Computed values

| compound | symmetry | case | method | cell volume per atom [A^3/atom] |
|---|---|---|---|---|
| Hf3 O8 Ti1 | P-43m | - | GGA-PBE | 11 |
| AgCdN | P-6m2 | - | DFT-LDA | 17 |
| Co1 Ga8 Y2 | P4/mmm | -2% uniaxial strain along [001] | r2SCAN meta-GGA | 18 |
| As1 P1 Ta2 | Imm2 | - | r2SCAN meta-GGA | 17 |